Relaxed structures from a DFT study of CoCp(CO)2 adsorbed on bare Rh(111)

They can include metastable forms and reference structures, such as a clean host or a free molecule. Learned potentials proposed many of the starting structures, and made any amorphous part.

A slab (C7CoH5O2Rh64), relaxed in r2SCAN+rVV10 with the first 32 atoms held:
79
Lattice="10.7142 0 0 -5.3571 9.2788 0 0 0 27" pbc="T T F"
Rh 0 1.546 5
Rh 2.679 1.546 5
Rh 5.357 1.546 5
Rh 8.036 1.546 5
Rh -1.339 3.866 5
Rh 1.339 3.866 5
Rh 4.018 3.866 5
Rh 6.696 3.866 5
Rh -2.679 6.186 5
Rh 0 6.186 5
Rh 2.679 6.186 5
Rh 5.357 6.186 5
Rh -4.018 8.506 5
Rh -1.339 8.506 5
Rh 1.339 8.506 5
Rh 4.018 8.506 5
Rh 1.339 0.773 7.187
Rh 4.018 0.773 7.187
Rh 6.696 0.773 7.187
Rh 9.375 0.773 7.187
Rh 0 3.093 7.187
Rh 2.679 3.093 7.187
Rh 5.357 3.093 7.187
Rh 8.036 3.093 7.187
Rh -1.339 5.413 7.187
Rh 1.339 5.413 7.187
Rh 4.018 5.413 7.187
Rh 6.696 5.413 7.187
Rh -2.679 7.732 7.187
Rh 0 7.732 7.187
Rh 2.679 7.732 7.187
Rh 5.357 7.732 7.187
Rh 5.347 0.004 9.332
Rh 8.036 0.003 9.332
Rh -1.345 2.335 9.332
Rh 1.336 2.327 9.33
Rh 4.016 2.336 9.332
Rh 6.694 2.342 9.341
Rh -0.01 4.649 9.334
Rh 2.679 4.647 9.333
Rh 5.361 4.65 9.345
Rh 8.024 4.651 9.342
Rh 1.335 6.964 9.338
Rh 6.691 6.959 9.346
Rh -2.684 9.275 9.333
Rh 5.357 9.276 9.331
Rh -1.364 6.952 9.37
Rh 4.035 6.953 9.368
Rh -0.006 1.563 11.482
Rh 2.673 1.564 11.485
Rh 5.355 1.565 11.476
Rh 8.025 1.565 11.475
Rh -1.323 3.868 11.491
Rh 1.332 3.873 11.488
Rh 3.988 3.872 11.488
Rh 6.693 3.869 11.504
Rh 0.016 6.196 11.493
Rh 2.648 6.198 11.492
Rh -1.329 8.545 11.488
Rh 1.329 8.527 11.486
Rh 3.987 8.548 11.492
Rh -4.03 8.565 11.477
Rh -2.648 6.209 11.676
Rh 5.309 6.216 11.677
C -2.688 6.721 13.524
C 5.314 6.699 13.533
Co 6.68 5.324 13.68
H 5.365 2.704 14.038
H 8.062 2.735 14.036
O 4.807 7.42 14.312
O -2.202 7.461 14.299
C 5.995 3.448 14.505
C 7.415 3.465 14.503
C 5.547 4.571 15.258
C 7.838 4.599 15.253
H 4.516 4.847 15.418
H -1.852 4.902 15.408
C 6.685 5.278 15.736
H 6.677 6.189 16.312
